Simulation summary

[r²SCAN+rVV10//rev-vdW-DF2] carbon-depositing step CCCCC* → CCCC* + C* on mixed aluminum/cobalt-terminated CoAl(110) (remark: not checked against measurements; the slab's lower magnetic state isn't used): surface reaction energy ΔE, each adsorbate in its own cell = -0.38 eV
[rev-vdW-DF2//r²SCAN+rVV10] amorphous HfO2 with 6.7 OH per nm², aniline adsorbed, 1.19 nm² cell (remark: not checked against measurements; one patch of a glass that a learned potential made): molecular ΔE_ads (negative for binding) = -1.18 eV